[transition-state theory on rev-vdW-DF2//r²SCAN+rVV10] (101)-oriented alpha-cristobalite SiO2 with a silanol number of 4.9 OH/nm2 (all single silanols), reaction Ge-O-H* + Ti(OMe)4 → Ge-O-Ti(OMe)3* + MeOH (next cycle's ligand exchange; following O-H* + GeCl4 → O-GeCl3* + HCl and then O-GeCl3* + H2O → O-GeCl2(OH)* + HCl and then O-GeCl2(OH)* + H2O → O-GeCl(OH)2* + HCl and then O-GeCl(OH)2* + H2O → O-Ge(OH)3* + HCl; the grafted Ge is bonded to one O of the surface), 1.63 nm² cell (remark: r2SCAN+rVV10 missed its lab check on barriers; the products lie above the transition state): log10 of the rate constant (s⁻¹) for reaction from the adsorbed state at 100 °C = 6.4, log10 of the rate constant (s⁻¹) for reaction from the adsorbed state at 200 °C = 7.6, log10 of the rate constant (s⁻¹) for reaction from the adsorbed state at 300 °C = 8.4, log10 of the rate constant (s⁻¹) for reaction from the adsorbed state at 400 °C = 8.9